DFT results

HISS run on monoclinic Ta₅Mo₃ in C2/m, (0 1 0)-oriented surface, 4.8 Å thick (remark: doubtful: it includes the strain energy of another functional's geometry) finished: specific surface energy = 3.44 J m⁻²
r2SCAN+rVV10 run on tetragonal Y₄ScAg₅ in P4/mmm, (1 0 1)-oriented surface, 10.3 Å thick finished: specific surface energy = 1.55 J m⁻²